Computed values

## CaHgGe (No. 129)
vdW-DF-C09 results
computed band gap: 0.00 eV